Calculated properties

thermal ALD of Ru on Ru(10-11) from Ru(C6H6)(chd), then O3, then H2, doses: 10 Pa for 2 s then 100 Pa for 10 s then 100 Pa for 10 s, with 5 s purges, chd: 1,3-cyclohexadiene by a mean-field microkinetic model on optB88-vdW//rev-vdW-DF2 (worse than guessing on published processes) (remark: this model missed its lab check; the model has no sink for the precursor's carbon, so any that stays limits growth; saturation is unsure, as dense layers rebuild the surface; self-limited growth; not yet steady) => net Ru gain per ALD cycle at a substrate temperature of 100 °C 0.24 atoms/nm²